| Compound | Space group | System | Functional | N(E) within ~0.4 eV of EF [states/eV per atom] |
|---|---|---|---|---|
| Hf4AlP | I422 | Ti substituting for Hf, 1 in 16 | DFT (r2SCAN) | 0.433 |